Simulation summary

1. CH2NH* → CHNH* + H* on Ru(10-15): rev-vdW-DF2 (remark: not checked against measurements) ΔE of reaction with adsorbates at infinite separation -0.42 eV
2. SiH3F* → SiH3* + F* on Mo(110): optB88-vdW//rev-vdW-DF2 (remark: not checked against measurements) ΔE of reaction with adsorbates at infinite separation 0.13 eV